crystal  method  remark  adsorption energy from the free atom (negative if bound) [eV]
one adsorbed Zr atom on an Al(100) substrate  DFT (PBEsol)  the same calculation in r2SCAN+rVV10 missed its lab check on metal adatoms  -5.384
single Ni atom adsorbed on the W(110) surface at a biaxial tensile strain of 1.5%  RPBE  the same calculation in r2SCAN+rVV10 missed its lab check on metal adatoms  -4.369
one adsorbed Pt atom on a (110)-oriented Cu substrate compressed by 3% along both in-plane directions  RPBE  the same calculation in r2SCAN+rVV10 missed its lab check on metal adatoms; the adatom is metastable, as it's lower once it enters or rearranges the surface  -4.763
H/MgO(100) (single adatom, bare surface)  DFT (PBEsol)  not checked against measurements  -0.742
isolated Mn adatom on monolayer WS<sub>2</sub> under 3% biaxial tensile strain  r2SCAN+rVV10  this method missed its lab check on metal adatoms; may depend on the cell and k-mesh; functionals disagree on its spin  -0.940
single nitrogen adatom supported on monolayer HfS<sub>2</sub> in the 1T phase  rev-vdW-DF2  not checked against measurements; the adatom is metastable, as it's lower once it enters or rearranges the surface  -2.103
single In adatom on clean NiSi(010) (Pnma setting with b as the shortest axis)  rev-vdW-DF2  the same calculation in r2SCAN+rVV10 missed its lab check on metal adatoms; probably depends on the cell's size; the thin slab distorts; the surface is metastable, as it has a lower form  -3.147
one adsorbed Pb atom on an Ir(100) substrate  r2SCAN+rVV10  this method missed its lab check on metal adatoms  -5.507
a single W adatom on two layers of pseudomorphic Mo on Ru(0001)  RPBE  the same calculation in r2SCAN+rVV10 missed its lab check on metal adatoms; the adatom is partly embedded, or the surface buckles under it; the added element's arrangement is assumed  -5.789
a single Pd adatom on monolayer h-BN  DFT (PBEsol)  the same calculation in r2SCAN+rVV10 missed its lab check on metal adatoms  -1.358
one adsorbed Bi atom on an Ni(100) substrate  RPBE  the same calculation in r2SCAN+rVV10 missed its lab check on metal adatoms  -3.586
a single O adatom on monolayer MoSe2  HSE06+D3(BJ)//r2SCAN+rVV10  not checked against measurements  -2.280
a single Re adatom on Rh(100)  r2SCAN+rVV10  this method missed its lab check on metal adatoms; the adatom is metastable, as it's lower once it enters or rearranges the surface; the program warned about an electronic state  -6.450
one adsorbed Pb atom on an Pd(100) substrate  RPBE  the same calculation in r2SCAN+rVV10 missed its lab check on metal adatoms; the slab's magnetism may be an artefact  -4.179
one adsorbed Nb atom on an Mo(211) substrate  RPBE  the same calculation in r2SCAN+rVV10 missed its lab check on metal adatoms  -6.048
one adsorbed W atom on an Nb(100) substrate  RPBE  the same calculation in r2SCAN+rVV10 missed its lab check on metal adatoms  -6.997
one adsorbed Ir atom on an Zn(0001) substrate  DFT (PBEsol)  the same calculation in r2SCAN+rVV10 missed its lab check on metal adatoms; the adatom is metastable, as it's lower once it enters or rearranges the surface; the adatom is partly embedded, or the surface buckles under it  -5.976
one adsorbed Al atom on a (110)-oriented Ta substrate compressed by 3% along both in-plane directions  DFT (PBEsol)  the same calculation in r2SCAN+rVV10 missed its lab check on metal adatoms  -3.903
one adsorbed Ti atom on an Ag(100) substrate  r2SCAN+rVV10  this method missed its lab check on metal adatoms  -2.795